First-principles data

Formula, Space group, Case, Functional, Remark, Result
cubic perovskite BaMoO3, -, "(110) biaxial strain, ε = +2%", TPSS, "doubtful: the k-mesh, or the interpolation on it, may be too coarse", DOS near E_F (about ±0.2 eV) 0.389 states/eV per atom
CdZn2Te3, "P6_3mc, no. 186", -, HSE06@PBE, -, computed direct band gap 1.731 eV